Compound, Symmetry, Theory, Result, observed
SrMoO2, "P4/mmm, tetragonal", r2SCAN+U, mass density 6.05 g/cm3; signed distance to the hull of all other phases (positive above) 154 meV atom⁻¹, -
V5MoO12, "I41md, tetragonal", r2SCAN+U, mass density 4.95 g/cm3; signed distance to the hull of all other phases (positive above) 13 meV atom⁻¹; DOS at the Fermi level 0.22 per eV per atom, -
U4Co4GaAl, P4/m, r2SCAN, mass density 12.44 g/cm3; signed distance to the hull of all other phases (positive above) 97 meV atom⁻¹; cohesive energy per atom 4.88 eV/atom; DOS at the Fermi level 0.77 per eV per atom, -
NiAuSn2Bi4, "Aea2, orthorhombic", r2SCAN+rVV10, mass density 10.63 g/cm3; signed distance to the hull of all other phases (positive above) 163 meV atom⁻¹; cohesive energy per atom 3.18 eV/atom; DOS at the Fermi level 0.55 per eV per atom, -
K2SiO3, "Cmcm, orthorhombic", r2SCAN, mass density 2.59 g/cm3; cohesive energy per atom 5.00 eV/atom, K2SiO3 (orthorhombic): density = 2.417 g/cm³
Cu9Ta10F60, "P-1, triclinic", r2SCAN+U, mass density 5.20 g/cm3; signed distance to the hull of all other phases (positive above) 20 meV atom⁻¹; DOS at the Fermi level 0.25 per eV per atom, -
CoHf2O5, Cmc21, r2SCAN+U, mass density 9.00 g/cm3; signed distance to the hull of all other phases (positive above) 25 meV atom⁻¹, -
CuSe, "P21/c, monoclinic", r2SCAN+rVV10, mass density 6.35 g/cm3; signed distance to the hull of all other phases (positive above) 104 meV atom⁻¹; cohesive energy per atom 3.50 eV/atom, "CuSe (P63/mmc): cohesive energy = 603 kJ/mol (heats of formation); CuSe (klockmannite, P63/mmc): density = 5.99 g/cm³ (natural mineral)"
TiCrSi2, "Pnma, orthorhombic", r2SCAN, mass density 4.88 g/cm3; signed distance to the hull of all other phases (positive above) 62 meV atom⁻¹; cohesive energy per atom 4.86 eV/atom; DOS at the Fermi level 0.48 per eV per atom, -
Ba3Ru2P4, P41212, r2SCAN, mass density 5.05 g/cm3; signed distance to the hull of all other phases (positive above) 273 meV atom⁻¹; cohesive energy per atom 4.46 eV/atom; DOS at the Fermi level 0.46 per eV per atom, -
ordered Sn0.5Si0.5O2, "P21, monoclinic", r2SCAN+rVV10, mass density 5.02 g/cm3; cohesive energy per atom 5.67 eV/atom, -
ZrWSe4, "P3, trigonal", r2SCAN+rVV10, mass density 6.80 g/cm3; signed distance to the hull of all other phases (positive above) 50 meV atom⁻¹; cohesive energy per atom 5.24 eV/atom; DOS at the Fermi level 0.19 per eV per atom, -